Simulation summary

r²SCAN run on NiW5 (space group Cmmm) (remark: doubtful: it includes the strain energy of another functional's geometry) finished: formation energy = 0.17 eV per atom